Q: What does r²SCAN+D3(BJ) give for C5H4N2O2 (space group P2_1/m)?
A: The energy of formation is -0.3 eV/atom.

Q: What does PET-OMat-S (machine-learned potential) give for Nb2CrMn3Ir6 (space group C2/m)?
A: The energy of formation is -0.4 eV/atom.